* CaPbF4 in Fd-3m: an optimally tuned hybrid (PBE-based) tuned SR EXX fraction 44.0 %, quadratic spread of the Wannier function used to tune the functional 0.67 Å²